Calculated properties

Compound & Space group & Case & Theory & Remark & Engineering shear strain at the peak stress [%] \\
\hline
cubic cobalt disilicide (CoSi2) & Fm-3m & CaF2-type, under pure shear stress on (111) along [1-10] & PBEsol & not checked against measurements; in r2SCAN an instability sets in before the peak & 33.7 \\
hexagonal silicon carbide (SiC) & P6_3mc & 6H, relaxed (pure) shear in the (10-10)[-12-10] system & r2SCAN & not checked against measurements & 28 \\
cubic scandium trialuminide (Al3Sc) & Pm-3m & AuCu₃-type structure, shear strain on (111) in [-1-12], with all other stresses allowed to relax & RPBE & not checked against measurements; in r2SCAN an instability sets in before the peak & 31.5 \\